With HSE, we obtain for a substitutional Pt impurity at the Ga site (Pt_Ga) in wurtzite gallium nitride (charge -1, spin 1, about C3v symmetry, nucleus: Pt with 4 N at 2.09 to 2.18 Å, part of the defect and with the most spin) (remark: transition-metal guests' couplings missed their lab check; the orbital term is left out, and may be large) an anisotropic ¹⁹⁵Pt hyperfine coupling constant b (A∥ = a + 2b) of -83.4 MHz.

With r2SCAN on HSE06 geometries, we obtain for Pt on Si's site in 3C-SiC [F-43m] (3C polytype, charge 0, spin 1, about Cs symmetry, nucleus: Pt with 4 C at 2.04 to 2.05 Å, part of the defect and with the most spin) (remark: transition-metal guests' couplings missed their lab check; the ground state is unsure; the orbital term is left out, and may be large; in a test radical the isotropic part was over 25% off the all-electron value) an anisotropic ¹⁹⁵Pt hyperfine coupling constant b (A∥ = a + 2b) of -82.7 MHz.